Calculated properties

Zr$_{2}$FePtBi$_{2}$ (space group I-42d, #122)
functional: DFT-r2SCAN
root-mean-square displacement of bismuth along the c axis at 298 K: 0.069 Å
Bi RMS displacement ⊥ c at 298 K: 0.069 Å